{"compound": "SrAg2SiSeS3", "space_group": "P1, No. 1", "method": "r2SCAN", "bulk over shear modulus": 2.63, "longitudinal sound speed [km/s]": 3.94, "transverse sound speed [km/s]": 1.98, "mean sound speed [km/s]": 2.22, "Debye temperature [K]": 233, "minimum lattice thermal conductivity [W/(m K)]": 0.55}
{"compound": "C4H12F3FeN2O4S", "space_group": "P-1, No. 2", "method": "r2SCAN+rVV10", "mean Bader basin volume (N) [Å³]": 10.0, "mean Bader basin volume (H) [Å³]": 4.4, "mean Bader basin volume (Fe) [Å³]": 7.3, "mean Bader basin volume (C) [Å³]": 7.9, "mean Bader basin volume (O) [Å³]": 16.3, "mean Bader basin volume (S) [Å³]": 3.6}
{"compound": "CrThSe3", "space_group": "Pnma", "method": "r2SCAN", "electron mass (along b) [m_e]": 1.0, "electron mass (along c) [m_e]": 1.1, "electron mass (along a) [m_e]": 8.6}
{"compound": "BaLa2Ga6", "space_group": "P6/mmm", "method": "r2SCAN", "plasma frequency [eV]": 2.85, "rms Fermi velocity [×10⁵ m/s]": 3.68, "resistivity times mean free path [×10⁻¹⁶ Ω m²]": 24.5, "lowest plasma frequency [eV]": 2.63, "highest plasma frequency [eV]": 2.95, "resistivity times mean free path along best axis [×10⁻¹⁶ Ω m²]": 23.9}
{"compound": "Li3PS4", "space_group": "Pmn21", "method": "r2SCAN shifted to the HSE06 gap", "refractive index at 589 nm (along a)": 2.08, "refractive index at 589 nm (along b)": 2.09, "refractive index at 589 nm (along c)": 2.09}
{"compound": "SnH4", "space_group": "C2/c", "method": "r2SCAN+rVV10", "nearest neighbours (Sn–H) [Å]": 1.71}
{"compound": "Rh3Si4", "space_group": "Pnma", "method": "r2SCAN", "absorption of a small sphere in water (400 to 700 nm) [μm²/μm³]": 9.2, "absorption of a small sphere in water (700 to 1350 nm) [μm²/μm³]": 3.7}
{"compound": "TiW", "space_group": "Amm2, No. 38", "method": "r2SCAN", "states at the Fermi level [per eV per atom]": 0.96}